Simulation summary

[LAK] Ta₃VCr₇Al intermetallic (P3m1): density of states within about 0.4 eV of the Fermi level = 0.699 states/eV per atom
[r2SCAN meta-GGA] HfTi3As2P2 (P3m1), (11-20) surface, 5.3 Å film: density of states within about 0.2 eV of the Fermi level = 0.480 states/eV per atom